Computed values

- Si(100)(2×1)-H, one H atop each dimer atom, etch step (*Si)2(*SiH)SiH + Cl2(g) → (*Si)(*SiH)SiHCl + *SiCl (Cl2 breaking the Si-Si back bond), 1.18 nm² slab cell: r2SCAN+rVV10 (remark: other bonds change too) zero-point correction to the reaction energy (from the separated reactants to the product) 0.04 eV
- otherwise clean Si(001)-2×1, reaction SiH2* → SiH* + H* (decomposition of an adsorbed fragment; the group's H moves to a surface Si atom that is two bonds from its site) bridging the two atoms of one dimer (Ge and Ge), 2.36 nm² cell: r2SCAN+rVV10 (remark: the path was followed in a higher electronic state) zero-point correction to the reaction energy -0.02 eV